Relaxed structures from a DFT study of the aqueous cleavage of the Si-H bond of Si(SiH3)(OH)2-H (a cluster model of silicon) by water (helped by H3PO4); 3 further explicit waters

They can include metastable forms and fragments. Learned potentials proposed many of the starting structures.

The reactants' complex (17 H, 10 O, 1 P and 2 Si atoms, singlet), relaxed in B3LYP-D4 in a continuum of water:
30
pbc="F F F"
O -0.313 1.098 -2.021
Si -0.365 2.27 -0.848
O -0.97 1.603 0.549
Si 1.784 3.146 -0.454
H -1.331 3.271 -1.356
O 0.807 1.283 2.448
O 0.218 -1.28 -0.863
P -1.082 -1.869 -0.405
O -0.959 -3.225 0.352
O -2.054 -2.239 -1.573
O -1.841 -0.885 0.566
O 0.778 -3.176 2.244
O 1.919 -0.896 1.242
O -2.507 -0.204 -3.103
H 0.038 0.221 -1.714
H 0.429 1.009 3.297
H 1.775 4.135 0.656
H 2.275 3.823 -1.685
H 2.727 2.049 -0.114
H -1.545 0.078 0.536
H 1.27 0.483 2.092
H -0.271 -3.243 1.117
H -0.335 1.518 1.329
H -2.281 -1.457 -2.193
H 1.325 -2.395 1.977
H 1.38 -3.936 2.218
H 2.853 -0.855 0.985
H 1.405 -0.975 0.4
H -1.792 0.403 -2.794
H -3.338 0.245 -2.884

The products' complex (17 H, 10 O, 1 P and 2 Si atoms, singlet), relaxed in B3LYP-D4 in a continuum of water:
30
pbc="F F F"
O 0.661 2.385 -1.581
Si 1.636 1.348 -0.722
O 1.299 1.513 0.905
Si 3.902 1.703 -1.188
H -1.438 -0.778 -3.905
O 1.183 -0.159 -1.12
O -2.777 0.652 0.331
P -1.804 -0.339 1.041
O -2.757 -1.159 1.957
O -0.89 0.471 2.045
O -0.978 -1.143 0.084
O -2.002 1.689 -1.871
O 0.359 -3.216 1.353
O -1.613 -3.066 3.209
H 0.794 3.344 -1.509
H 1.506 2.351 1.349
H 4.737 0.779 -0.379
H 4.264 3.105 -0.853
H 4.166 1.467 -2.631
H 0.367 -0.553 -0.705
H -0.952 -0.843 -3.321
H -2.448 1.062 -0.556
H -2.312 -1.913 2.504
H -0.062 0.863 1.643
H -2.001 1.004 -2.56
H -1.06 1.972 -1.797
H 0.345 -4.015 0.805
H -0.057 -2.514 0.8
H -0.833 -3.223 2.613
H -1.24 -2.785 4.06

An intermediate (17 H, 10 O, 1 P and 2 Si atoms, singlet), relaxed in B3LYP-D4 in a continuum of water:
30
pbc="F F F"
O 0.297 -3.372 -1.248
Si 0.906 -1.764 -0.937
O -0.645 -1.007 -1.032
Si 1.717 -2.331 1.199
H 1.733 -1.676 -2.17
O 1.537 0.065 -0.56
O -1.739 0.829 0.497
P -0.795 2.012 0.94
O 0.548 1.357 1.426
O -1.465 2.647 2.192
O -0.592 3.032 -0.133
O -2 1.092 4.18
O 0.795 1.926 -2.066
O -1.024 0.575 -3.294
H 0.045 -3.543 -2.168
H -1.303 0.135 -0.096
H 1.717 -3.791 1.497
H 0.888 -1.67 2.249
H 3.112 -1.842 1.397
H 2.507 0.083 -0.537
H -1.276 0.463 4.332
H -1.341 -1.682 -1.092
H 1.016 0.814 0.683
H -1.674 2.018 2.969
H -2.776 0.537 3.996
H 0.265 2.472 -1.397
H 1.173 1.119 -1.48
H 0.101 1.486 -2.671
H -0.984 -0.098 -2.576
H -0.742 0.113 -4.1

An intermediate (17 H, 10 O, 1 P and 2 Si atoms, singlet), relaxed in B3LYP-D4 in a continuum of water:
30
pbc="F F F"
O 1.283 -0.121 2.67
Si 0.238 1.019 1.955
O 1.046 2.324 2.79
Si -1.962 1.425 2.715
H -0.418 -0.228 1.211
O 0.679 1.594 0.383
O 1.351 0.187 -1.552
P 0.839 -1.269 -1.614
O -0.522 -1.348 -0.834
O 1.86 -2.262 -1.037
O 0.601 -1.704 -3.062
O -2.649 0.026 -2.27
O -1.079 -0.464 -4.391
O 2.536 -2.068 1.34
H 1.891 0.265 3.32
H -2.077 -0.474 -1.656
H -2.405 0.254 3.531
H -2.236 2.645 3.534
H -2.881 1.474 1.539
H 1.06 0.794 -0.731
H -0.725 0.369 -4.742
H 0.556 3.157 2.817
H -0.509 -0.888 0.089
H 2.152 -2.153 -0.011
H -3.499 -0.44 -2.261
H -1.747 -0.208 -3.695
H -0.1 -1.148 -3.656
H 1.177 2.427 0.391
H 2.059 -1.334 1.825
H 3.481 -1.855 1.404
